Calculated properties

A sheet of Hf1 S1 Se1 Te2 Zr1 was studied in PBEsol, where its mean nearest-neighbour distance equals 2.672 Å, its vertical distance between the top and bottom atoms equals 3.746 Å, its length of lattice vector a equals 7.535 Å, its lattice parameter b equals 13.01 Å, its mean separation ⟨d⟩ between selenium and its 3 closest neighbors equals 2.669 Å and its mean separation ⟨d⟩ between sulfur and its 3 closest neighbors equals 2.547 Å.
The (0001) surface of beta-Si3N4 (space group P63/m) (4.4 Å film) was studied in vdW-DF-cx, where its calculated direct gap E_g,dir equals 1.307 eV. In the lab, bulk Si3N4 (c (cubic), Fd-3m) shows a band gap of 4.8 eV.
The (0 1 0) surface of sinoite (Si2N2O) (5.5 Å film) was studied in PBE, where its valence band maximum below the vacuum level equals 6.37 eV.
Within r²SCAN, TiNbRuAl2 (space group I4mm) is found to have a formation energy per atom of -0.46 eV atom⁻¹.
SiGeCO2 (space group C2221) was studied in LDA, where its harmonic mean of the directional hole effective masses equals 0.979 m_0.
V(Zn) (q = 0) (site 3 of 3) in ordered Cd0.5Zn0.5O (space group P3m1, trigonal) (36-atom cell) was studied in PBEsol, where its average outward breathing displacement of the defect's nearest neighbours equals 0.331 Å and its largest displacement of a host atom equals 0.372 Å.
Within PBEsol+D3, the (001) surface of LiAg (space group I41/amd) (9.1 Å film) (remark: doubtful: it includes the strain energy of another functional's geometry) is found to have a surface energy γ of 1.09 J/m^2.
Within PBEsol, the (10-10) surface of MnNbC2 (space group P63/mmc) (7.3 Å film) (remark: doubtful) is found to have a near-Fermi-level density of states (DOS, window half-width ≈ 0.2 eV) of 0.588 states/eV per atom.
Within PBE, Cs4HFI2 (space group Cmmm) is found to have a length of lattice vector a of 12.46 Å, a lattice parameter b of 13.01 Å and a c-axis length of 4.315 Å.
Li1 Na1 Nb1 O6 Ta1 (space group R3, rhombohedral) was studied in LAK (remark: doubtful: it includes the strain energy of another functional's geometry), where its mixing energy relative to Li2TaNbO6 and Na2TaNbO6 in the R3 structure equals 13.30 meV atom⁻¹.
Ga(Sn) in α-SnO (under -0.75% of biaxial strain in the (001) plane, 1 in 16) was studied in PBE+D3(BJ), where its length of lattice vector a equals 3.808 Å, its c-axis length equals 4.719 Å, its average distance from the dopant site to its 4 nearest neighbors equals 2.166 Å and its ΔV/V (per-atom volumes) equals -1.265 %.
Within PBEsol, the (11-20) surface of Mg2NiZnSn2 (space group R3m) (4.4 Å film) is found to have a workfunction of 4.03 eV.
Sb(S) in B2 S2 Te1 (space group I4_1md, tetragonal) (1 in 12) was studied in PBE, where its length of lattice vector a equals 6.296 Å, its c-axis length equals 8.911 Å, its average distance from the dopant site to its 3 nearest neighbors equals 2.318 Å and its ΔV/V (per-atom volumes) equals 3.398 %.
Within r²SCAN, ordered InP0.5Sb0.5(11-20) (space group P3m1, trigonal) (8.9 Å film) is found to have a valence band maximum below the vacuum level of 5.16 eV.
A sheet of ordered NiCl1.5Br0.5 (space group C2/m, monoclinic) (1 layer) was studied in r2SCAN+rVV10, where its valence band maximum below the vacuum level equals 6.93 eV.
Within PBE, Cl(C) in C1 N1 Nb1 V1 (space group R3m, rhombohedral) (1 in 7) is found to have a near-Fermi-level density of states (DOS, window half-width ≈ 0.4 eV) of 0.585 states/eV per atom.